With r2SCAN meta-GGA, we obtain for ClErO₄W (C2/m) a mean atoms-in-molecules (AIM) charge on Er of 2.28 e, a mean atoms-in-molecules (AIM) charge on W of 3.00 e, a mean atoms-in-molecules (AIM) charge on O of -1.14 e and a mean atoms-in-molecules (AIM) charge on Cl of -0.74 e.
Calculations on Bi₄Pd₆Sr (P6̄m2) with r2SCAN meta-GGA yield a mean atoms-in-molecules (AIM) charge on Sr of 1.39 e, a mean atoms-in-molecules (AIM) charge on Pd of -0.36 e and a mean atoms-in-molecules (AIM) charge on Bi of 0.20 e.
With r2SCAN+U, we obtain for Ni2V2O7 (C2/m) a mean atoms-in-molecules (AIM) charge on Ni of 1.42 e, a mean atoms-in-molecules (AIM) charge on V of 2.34 e and a mean atoms-in-molecules (AIM) charge on O of -1.07 e.
Calculations on As₃SbSe₆ (P2₁/m) with r2SCAN+rVV10 yield a mean atoms-in-molecules (AIM) charge on Sb of 1.01 e, a mean atoms-in-molecules (AIM) charge on As of 0.61 e and a mean atoms-in-molecules (AIM) charge on Se of -0.47 e.
Calculations on FeRhScSi₂ (I4̄m2) with r2SCAN meta-GGA yield a mean atoms-in-molecules (AIM) charge on Sc of 1.65 e, a mean atoms-in-molecules (AIM) charge on Fe of -0.24 e, a mean atoms-in-molecules (AIM) charge on Rh of -1.55 e and a mean atoms-in-molecules (AIM) charge on Si of 0.06 e.
With r2SCAN+U, we obtain for Cr2VO6 (Pbcn) a mean atoms-in-molecules (AIM) charge on Cr of 2.01 e, a mean atoms-in-molecules (AIM) charge on V of 2.38 e and a mean atoms-in-molecules (AIM) charge on O of -1.07 e.
Calculations on At₄CaYb (P2/m) with r2SCAN+rVV10 yield a mean atoms-in-molecules (AIM) charge on Ca of 1.48 e, a mean atoms-in-molecules (AIM) charge on Yb of 1.43 e and a mean atoms-in-molecules (AIM) charge on At of -0.73 e.
With r2SCAN meta-GGA, we obtain for TaCoAu (I4mm) a mean atoms-in-molecules (AIM) charge on Ta of 1.37 e, a mean atoms-in-molecules (AIM) charge on Co of -0.34 e and a mean atoms-in-molecules (AIM) charge on Au of -1.02 e.